First-principles data

Task: estimate the r2SCAN meta-GGA result for Ca3CdN (No. 221).
Answer: magnetization M 0.00 μB/atom

Q: What does r2SCAN meta-GGA give for Br9Na3Sb2 (No. 5)?
A: The magnetization M is 0.00 μB/atom.

Task: estimate the r2SCAN meta-GGA result for NbRhZn2 (Fm-3m) (remark: the magnetic order is undecided).
Answer: magnetization M 0.06 μB/atom

Task: estimate the r2SCAN+D4 result for bismuth telluride (No. 12).
Answer: magnetization M 0.00 μB/atom

Task: estimate the r2SCAN meta-GGA result for CaLi2O4 (No. 58).
Answer: magnetization M 0.00 μB/atom

Task: estimate the r2SCAN meta-GGA result for AsHNa4 (No. 36).
Answer: magnetization M 0.00 μB/atom

Q: What does r2SCAN meta-GGA give for B2CsO6Ta (No. 38)?
A: The magnetization M is 0.00 μB/atom.

Q: What does r2SCAN meta-GGA give for lead molybdate (No. 63)?
A: The magnetization M is 0.00 μB/atom.

Task: estimate the DFT (PBEsol) result for Nb3GeC (Cmcm).
Answer: magnetization M 0.00 μB/atom

Task: estimate the r2SCAN+rVV10 result for NbO4Rh (No. 109).
Answer: magnetization M 0.00 μB/atom

Q: What does r2SCAN+rVV10 give for calcium chloride (No. 166)?
A: The magnetization M is 0.00 μB/atom.

Task: estimate the r2SCAN meta-GGA result for O3PbPo (No. 160).
Answer: magnetization M 0.00 μB/atom